1. Ba2Ag3AuZn4 in P-4m2: r²SCAN V<sub>zz</sub> at the Au nucleus 24.5 ×10²¹ V/m², η of the EFG at Au 0.00
2. Tl3RhPa2Se6 in C2/m, #12: HSE calculated electronic band gap 0.44 eV
3. monolayer BiTeBr stacked on monolayer BiTeI: HSE06 with a spin-orbit shift calculated E<sub>g</sub>(BiTeI) 0.974 eV, calculated E<sub>g</sub>(BiTeBr) 1.226 eV
4. HfNiPtCu in I-4m2: r²SCAN V<sub>zz</sub> at the Hf nucleus -6.39 ×10²¹ V/m², magnitude of the Hf quadrupole coupling constant 521 MHz, frequency of the uppermost Hf NQR line 112 MHz